First-principles data

Formula; Space group; Case; Method; Result
Ga3AlP4; #215; Nb replacing Al (Nb_Al), atomically ordered alloy; DFT (r2SCAN); "niobium Bader net charge at a total defect charge of +2 1.61 e; niobium Bader net charge at a total defect charge of +1 1.50 e; niobium Bader net charge at a total defect charge of 0 1.34 e"
beta-Si3N4; P63/m; Nb on Si's site; DFT (r2SCAN); niobium Bader net charge at a total defect charge of -3 1.94 e
cubic GaP; -; Nb replacing Ga (Nb_Ga); DFT (r2SCAN); "niobium Bader net charge at a total defect charge of +2 1.60 e; niobium Bader net charge at a total defect charge of +1 1.49 e; niobium Bader net charge at a total defect charge of 0 1.33 e"
wurtzite CdSe; P63mc; Nb on Cd's site; r2SCAN+rVV10; "niobium Bader net charge at a total defect charge of +3 1.79 e; niobium Bader net charge at a total defect charge of +2 1.66 e; niobium Bader net charge at a total defect charge of +1 1.47 e"